Computed values

ZrTiAu6 in C2/m
functional: GGA-PBEsol
density of states within about 0.4 eV of the Fermi energy: 0.610 states/eV per atom

CaY2ZrAs4 in P2/m
functional: HSE06
density of states within about 0.4 eV of the Fermi energy: 0.105 states/eV per atom

Fe2Ni5 in R-3m, Au on the Ni site (AuNi) (next to 12 Ni), dopant: Au, 20%
functional: GGA-PBEsol
density of states within about 0.4 eV of the Fermi energy: 1.138 states/eV per atom
DOS spin polarization near E_F: -53.46 %
net spin magnetisation per cell: 7.672 μ_B
highest spin magnetic moment among all atomic sites: 2.642 μ_B

Sr2Pt3AgSb4 in C222
functional: OFR2
density of states within about 0.4 eV of the Fermi energy: 0.376 states/eV per atom

CaCo6As4 in P-6m2, Fe on the Co site (FeCo) (11-fold site), 1 in every 18 substituted
functional: r²SCAN+rVV10
density of states within about 0.4 eV of the Fermi energy: 0.519 states/eV per atom
DOS spin polarization near E_F: -5.32 %
net spin magnetisation per cell: 17.13 μ_B
highest spin magnetic moment among all atomic sites: 2.606 μ_B

NiCu6Zn in P4/mmm, Li substituting for Cu (site 1 of 2), 1 in 24
functional: HSE06
density of states within about 0.4 eV of the Fermi energy: 0.258 states/eV per atom

Y6PtTe3S2 in C2/m, Br substituting for Te (site 1 of 2), 1 in 12
functional: mBEEF
density of states within about 0.4 eV of the Fermi energy: 0.412 states/eV per atom

Nb2Rh3Ni3 in Pmmm
functional: vdW-DF3-opt2
density of states within about 0.4 eV of the Fermi energy: 0.635 states/eV per atom

Co5Pd3 in I4/mmm
functional: GAM
density of states within about 0.4 eV of the Fermi energy: 1.145 states/eV per atom
DOS spin polarization near E_F: -77.78 %
highest spin magnetic moment among all atomic sites: 1.980 μ_B

Ca2PtPd3Si4 in C222, Bi on the Si site (BiSi) (site 3 of 3), 1 in every 12 substituted
functional: r²SCAN
density of states within about 0.4 eV of the Fermi energy: 0.400 states/eV per atom

Zr3NiCu2Al3 in P31m, Ag on the Cu site (AgCu), 1 in every 6 substituted
functional: N12-SX
density of states within about 0.4 eV of the Fermi energy: 0.377 states/eV per atom

Hf4MoPd3 in P4/mmm, neutral Mo-on-Hf antisite defect (MoHf) (8-fold site), 32-atom supercell
functional: MGGAC
density of states within about 0.4 eV of the Fermi energy: 0.810 states/eV per atom